Simulation summary

Compound  Symmetry  System  Method  Remark  Surface energy [J m-2]
Sc4Cu2ZnAl (11-20)  R-3m, no. 166  thickness t = 7.0 Å  PBEsol  -  1.42
Zr2Te  C2/m  (100) surface, 15.2 Å film  PET-OMat-S (machine-learned potential)  -  0.67
Sc8FeCu2 (110)  C2/m, no. 12  thickness t = 4.5 Å  PBEsol  -  1.34
CuGaGe (110)  F-43m, no. 216  thickness t = 10.2 Å  HISS+SOC  doubtful: it includes the strain energy of another functional's geometry  0.84